In3PAsSb, (100)-oriented slab, about 9 Å thick ({100} on the underlying tetragonal axes), with Bi for the outermost As; DFT (PBE); mean nearest-neighbour distance: 2.669 Å; thickness t measured between outermost atomic centres: 8.159 Å; nearest-neighbour separation between a substitutional atom and the host film: 2.875 Å
anatase hafnium oxide(001) surface, 10.6 Å film; PW91; calculated VBM–CBM gap: 3.52 eV [experiment: bulk HfO2 (monoclinic, P21/c): band gap 5.7 eV]
ordered In0.5Al0.5Sb(110) surface (space group I-42d, No. 122), 9.0 Å film; PET-OMat-S (machine-learned potential); surface energy γ: 0.44 J/m^2
Sb2Se3 (antimony selenide) (space group Pnma, No. 62); PBE+D3 (remark: doubtful); conduction-band effective mass: 0.16 m_e [experiment: electron mass 2.2 m_e]